Calculated properties

crystal	space group	case	theory	remark	result
H adatom on free-standing monolayer SnO	-	-	HSE06	not checked against measurements	ΔH_f(q = 0) vs H2 gas 1.22 eV
Mo	Im-3m	fully relaxed (123)[-1-11] shear deformation	RPBE	-	τ_true at shear strain γ = 1.4% 1.75 GPa; τ_true at shear strain γ = 3.5% 4.38 GPa; τ_true at shear strain γ = 7% 8.36 GPa; τ_true at shear strain γ = 10.5% 11.7 GPa; τ_true at shear strain γ = 14% 13.9 GPa; τ_true at shear strain γ = 17.5% 14.8 GPa
stack of orthorhombic Hf0.5Zr0.5O2 between TiN(111) electrodes	-	-	r²SCAN	one small model of the interface	Bader electrons gained by the electrode per unit interface area -5.95 per nm²
reaction Ru(C6H6)(chd)* → Ru(cyclo[CCHCHCHCHCH])(chd)* + H* on Ru(0001) precovered with 1.3 chd per nm²	-	1.59 nm² cell, chd: 1,3-cyclohexadiene	RPBE//rev-vdW-DF2	the search may have missed a lower arrangement of the layer; the reactant is unbound in this method, so this means little	E_a from the adsorbed reactant 0.35 eV